r2SCAN gives the (3 1 1) Mg$_2$Ir$_5$AlB$_2$ surface (space group P4/mbm) a work function Φ of 4.72 eV. r2SCAN+rVV10 gives the (0 0 1) ordered YTe$_{0.8}$Se$_{0.2}$ surface (space group I4/m) a work function Φ of 2.73 eV. r2SCAN predicts that the (1 2 1) Zr$_2$Ir$_3$Si$_5$ surface (space group Ibam) has a work function Φ of 3.96 eV. r2SCAN gives the (0 0 1) BiThTe surface (space group P4/nmm) a work function Φ of 3.73 eV. r2SCAN predicts that the (001) surface of SrRhSi2 (space group P21/m) has a work function Φ of 3.16 eV. r2SCAN gives the (211) surface of LuPt8 (space group I4/mmm) a work function Φ of 4.83 eV. r2SCAN gives the (0 1 3) Ir$_2$Pd surface (space group Immm) a work function Φ of 5.51 eV. r2SCAN predicts that the (1 3 0) Cr$_3$CN surface (space group Cmcm) has a work function Φ of 4.16 eV. r2SCAN gives the (21$\bar{3}$1) Mg$_2$PdCu$_3$ surface (space group R$\bar{3}$m) a work function Φ of 3.84 eV. r2SCAN+rVV10 predicts that the (1 2 1) Zr$_2$In$_3$ surface (space group P4/m) has a work function Φ of 4.25 eV. r2SCAN+rVV10 predicts that the (1 0 0) SrYO surface (space group C2/m) has a work function Φ of 3.06 eV. r2SCAN gives the (1 0 1) layered perovskite Sr$_2$MoO$_4$ surface a work function Φ of 2.59 eV. r2SCAN gives the (1 1 0) CsCl-type ScMg surface a work function Φ of 3.86 eV. r2SCAN predicts that the (1 0 0) Ti$_8$CN$_2$ surface (space group C2/m) has a work function Φ of 3.67 eV. r2SCAN predicts that the (110) surface of Sc2CdGe2 (space group P4/mbm) has a work function Φ of 3.95 eV. r2SCAN gives the (1 1 0) Ti$_2$MnOs surface (space group Fm$\bar{3}$m) a work function Φ of 4.52 eV.